Computed values

Calculations on tetragonal Ni3Pt5 (space group P4/mmm, No. 123) with PBEsol yield a formation energy from the elements of -0.07 eV atom⁻¹. Measurements on STl (I4/mcm) find a formation enthalpy of -52.72 kJ/mol (298 K). With PET-OMAD-S (machine-learned potential), we obtain for TlSe-type STl a formation energy from the elements of -0.22 eV atom⁻¹. With revTPSS, we obtain for tetragonal AgAl6Cu4Ni (space group I4/mmm, No. 139) (remark: doubtful: it includes the strain energy of another functional's geometry) a formation energy from the elements of -0.19 eV atom⁻¹. Calculations on orthorhombic Co3Fe3Ga2 (space group Pmmm, No. 47) with rev-vdW-DF2 (remark: doubtful: it includes the strain energy of another functional's geometry) yield a formation energy from the elements of -0.14 eV atom⁻¹. Calculations on tetragonal GeSnTe4 (space group I-4, No. 82) with LDA yield a formation energy from the elements of 0.01 eV atom⁻¹. Calculations on PtNiCu2 (space group I-4m2) with LDA (remark: doubtful: it includes the strain energy of another functional's geometry) yield a formation energy from the elements of -0.06 eV atom⁻¹. With r²SCAN, we obtain for tetragonal C3Hf4N (space group P4/mmm, No. 123) a formation energy from the elements of -1.38 eV atom⁻¹. With SevenNet-0 (machine-learned potential), we obtain for monoclinic GeNiRuSi (space group P21, No. 4) a formation energy from the elements of -0.46 eV atom⁻¹. Calculations on orthorhombic Cl2LiRb (space group Cmcm, No. 63) with r²SCAN yield a formation energy from the elements of -2.16 eV atom⁻¹. Calculations on monoclinic Cu4FeS3Se (space group Cm, No. 8) with PBEsol yield a formation energy from the elements of -0.27 eV atom⁻¹. With PET-OMat-S (machine-learned potential), we obtain for tetragonal AsCaPPd2 (space group I4mm, No. 107) a formation energy from the elements of -0.79 eV atom⁻¹. With LDA, we obtain for monoclinic Te8TiWZr2 (space group C2/m, No. 12) (remark: doubtful: it includes the strain energy of another functional's geometry) a formation energy from the elements of -0.53 eV atom⁻¹. With LDA, we obtain for tetragonal BaIr4Si4 (space group I4/m, No. 87) (remark: doubtful: it includes the strain energy of another functional's geometry) a formation energy from the elements of -0.77 eV atom⁻¹. Calculations on orthorhombic Cd2Mn3PdTi2 (space group Fmmm, No. 69) with PET-OMat-S (machine-learned potential) yield a formation energy from the elements of 0.00 eV atom⁻¹. Calculations on Cd3Zn2S2Te3 (space group R3m) with r²SCAN yield a formation energy from the elements of -0.61 eV atom⁻¹. With r²SCAN, we obtain for monoclinic Cu2Sb2Se5 (space group C2/m, No. 12) (remark: doubtful: it includes the strain energy of another functional's geometry) a formation energy from the elements of -0.17 eV atom⁻¹.